Within HSE06, tetragonal ordered SrSe<sub>0.8</sub>Te<sub>0.2</sub> [I4/m] is found to have a formation enthalpy of -2.19 eV per atom.
Within PET-OMat-S (machine-learned potential), Zn7S4Se3 [R3m] is found to have a bulk modulus K of 62 GPa.
Within r2SCAN+rVV10, a sheet of InNbO3 [R-3] (4 layers) is found to have a CBM depth below vacuum of 3.49 eV.
The point defect O<sub>F</sub> (site 3 of 3) in orthorhombic AgMg<sub>2</sub>F<sub>5</sub> [Cmcm] (1 in 30) was studied in r2SCAN+rVV10, where its cell spin magnetic moment equals 1 μB and its maximum local spin moment equals 0.379 μB.
cubic Ir<sub>3</sub>Cr [Pm-3m] was studied in PBEsol+SOC, where its magnetic moment per atom equals 0.30 μB per atom.
trigonal Au<sub>2</sub>TaZr<sub>7</sub>C<sub>4</sub>As<sub>2</sub> [P3m1] (middle pair) was studied in PBEsol (remark: doubtful: the cell, or its vacuum, may be too small for this result), where its E(pair) − E(isolated defects) equals 0.023 eV.
Within HSE12s+SOC, the neutral point defect V<sub>S</sub> (next to 6 Sr) in trigonal YSr<sub>2</sub>S<sub>3</sub> [P-3m1] (24-atom cell) is found to have a DOS within ~0.4 eV of E<sub>F</sub> of 0.252 states/eV per atom.
Within BEEF-vdW, In substituting for Hg (9-fold site) in Ca5Hg3 [Fmmm] (1 in 12) (remark: doubtful: it includes the strain energy of another functional's geometry) is found to have an energy of substitution of 0.09 eV.
tetragonal Pt<sub>5</sub>Fe<sub>4</sub> [I4/mmm] was studied in r2SCAN, where its unit-cell parameter a equals 8.017 angstrom, its lattice constant c equals 3.980 angstrom, its crystallographic density D<sub>x</sub> equals 15.56 g/cm³, its mean nearest-neighbour distance equals 2.646 angstrom and its shortest nearest-neighbor distance equals 2.641 angstrom.
VSnGe [P3212] was studied in PBEsol, where its DOS within ~0.4 eV of E<sub>F</sub> equals 0.617 states/eV per atom, its spin polarisation of the electronic states near the Fermi level equals 5.77 %, its Hill shear modulus equals 75.75 GPa, its isotropic Young's modulus in the Voigt–Reuss–Hill (VRH) scheme equals 188.8 GPa, its highest Gamma-point phonon wavenumber of the calculated cell equals 256.5 1/cm and its maximum local spin moment equals 0.259 μB.
Within MACE-MPA-0 (machine-learned potential), a tetragonal Al<sub>5</sub>NiCoRu<sub>3</sub>(110) slab [P4mm] (6.3 Å film) is found to have a surface energy per unit area of 2.07 J m⁻².
The point defect Ge<sub>Hg</sub> in trigonal HgTe [P3<sub>2</sub>21] (1 in 12) was studied in HSE06, where its lattice constant c equals 10.55 angstrom, its avg. dopant–NN distance (2 neighbors) equals 2.822 angstrom and its relative change in volume per atom equals -2.113 %.
The point defect Te<sub>Cl</sub> in tetragonal MgK<sub>2</sub>Cl<sub>2</sub>I<sub>2</sub> [I4/mmm] (1 in 10) was studied in SCAN+rVV10 (remark: doubtful: it includes the strain energy of another functional's geometry), where its energy of substitution equals 3.81 eV.
A two-dimensional (2D) nanosheet of orthorhombic PtTaSe<sub>5</sub> [Cmcm] (2 layers) was studied in HSE06+D3(BJ), where its calculated E<sub>gap</sub> equals 0.00 eV.
monoclinic W<sub>3</sub>TaSSe<sub>7</sub> [Cm] was studied in r2SCAN+D3(BJ), where its unit-cell parameter a equals 26.43 angstrom, its unit cell dimension b equals 3.318 angstrom and its lattice constant c equals 5.756 angstrom.
The (111) surface of Pd2Ni6N [Fm-3m] (8.4 Å film) was studied in PBEsol, where its surface energy per unit area equals 2.02 J m⁻².
The point defect Sb<sub>Sn</sub> (site 2 of 3) in trigonal Sn<sub>5</sub>Te<sub>7</sub> [P-3m1] (1 in 15) was studied in LDA, where its DOS within ~0.4 eV of E<sub>F</sub> equals 0.516 states/eV per atom.
The neutral point defect V<sub>Ge</sub> (site 1 of 3) in tetragonal Ni<sub>3</sub>PtSr<sub>2</sub>Ge<sub>4</sub> [P-4m2] (30-atom cell) was studied in r2SCAN, where its DOS within ~0.4 eV of E<sub>F</sub> equals 0.625 states/eV per atom.
Within r2SCAN, the point defect N<sub>O</sub> (site 7 of 8) in monoclinic ordered Hf<sub>0.5</sub>Ti<sub>0.5</sub>GeO<sub>4</sub> [Pm] (1 in 32) is found to have a cell spin magnetic moment of 1 μB and a maximum local spin moment of 0.726 μB.
A two-dimensional (2D) nanosheet of PtTeSe<sub>4</sub> was studied in HSEsol, where its calculated largest E<sub>g</sub> near the Fermi energy equals 0.949 eV and its calculated occupied-unoccupied gap equals 0.949 eV.
Within rVV10, monoclinic Sn<sub>2</sub>ZrSe<sub>3</sub>Te<sub>3</sub> [Cm] is found to have a V/N of 29.5 Å^3/atom.
a monoclinic TiSc<sub>4</sub>O<sub>4</sub>Se<sub>4</sub>(100) slab [C2/m] (6.6 Å film) was studied in HSE06, where its work function Φ equals 3.74 eV.
orthorhombic Rh<sub>3</sub>ScY<sub>2</sub> [Cmmm] was studied in r2SCAN, where its unit-cell parameter a equals 4.740 angstrom, its unit cell dimension b equals 14.20 angstrom, its lattice constant c equals 3.355 angstrom, its crystallographic density D<sub>x</sub> equals 7.819 g/cm³, its mean nearest-neighbour distance equals 2.844 angstrom and its shortest nearest-neighbor distance equals 2.811 angstrom.
Within HSE06, the neutral point defect Zn<sub>Ti</sub> (11-fold site) in hexagonal ZnTi<sub>6</sub>Te<sub>2</sub> [P-62m] (27-atom cell, from the pure elements) (remark: doubtful: it includes the strain energy of another functional's geometry) is found to have a formation enthalpy of 1.44 eV.
Within HSE06, the point defect Ag<sub>Tl</sub> in hexagonal TlHf<sub>2</sub>C [P6<sub>3</sub>/mmc] (1 in 8) is found to have an energy of substitution of 1.03 eV.
The neutral point defect V<sub>Zn</sub> (site 1 of 4) in monoclinic Zn<sub>8</sub>Pd<sub>4</sub>Y [C2/m] (26-atom cell, from the pure elements) was studied in r2SCAN+rVV10, where its formation enthalpy equals 1.04 eV.
hexagonal CuYbSb [P6<sub>3</sub>mc] was studied in rMS-RPBEl (remark: doubtful), where its DOS within ~0.2 eV of E<sub>F</sub> equals 0.074 states/eV per atom.
Within r2SCAN, the point defect Co<sub>Ga</sub> in triclinic GaRb<sub>3</sub>F<sub>6</sub> [P-1] (1 in 4) is found to have a calculated largest E<sub>g</sub> near the Fermi energy of 1.417 eV and a calculated occupied-unoccupied gap of 1.152 eV.
cubic CuCo<sub>7</sub> [Fm-3m] was studied in PBEsol, where its DOS within ~0.4 eV of E<sub>F</sub> equals 1.164 states/eV per atom, its spin polarisation of the electronic states near the Fermi level equals -65.45 % and its maximum local spin moment equals 1.654 μB.
cubic Sn<sub>6</sub>GaBa<sub>2</sub> [Fm-3m] was studied in r2SCAN, where its V/N equals 31.1 Å^3/atom.
Within HSE06+D3, a two-dimensional (2D) nanosheet of monoclinic ScSb<sub>3</sub>Se<sub>4</sub>Te<sub>2</sub> [Pm] (2 layers) (remark: doubtful) is found to have a CBM depth below vacuum of 3.62 eV.
a tetragonal CuW<sub>4</sub>Ta<sub>5</sub>(110) slab [P4/mmm] (9.1 Å film) was studied in r2SCAN+SOC, where its surface energy per unit area equals 2.92 J m⁻².